Calculated properties

formula	symmetry	case	functional	electron affinity [eV]
monoclinic SrAg2Te2	C2/c, #15	(010) face, 8.8 Å thick layer	DFT-r2SCAN	2.33
tetragonal KLiCrO4	I-4, #82	(100) face, 13.8 Å thick layer	DFT-r2SCAN	3.65
KRhTe2	P-3m1	(10-10) surface, 14.1 Å film	HSE03+SOC	3.55
Cs3RbNa2As2	P3m1	(11-20) surface, 13.5 Å film	DFT-r2SCAN	2.11